* bare Si0.5Ge0.5(100), with buckled dimers (p(2×2)), surface Si atom (bonded to Si and 2 Ge, and to Cl of the adsorbate; 0.4 Å below the adsorbate-free surface's top heavy atom; one of 2 alike) beside reacted Cl2 (split into 2 × Cl (on Si)), coverage 0.82 per nm²: PBEsol ΔSCF on r2SCAN+rVV10 geometries (remark: one random arrangement of the alloy; other products may be lower) BE(Si 2p3/2) relative to E$_{vac}$ of the surface prior to adsorption (single-line experimental calibration) 104.79 eV, Si 2p3/2 binding energy shift relative to the substrate peak 0.50 eV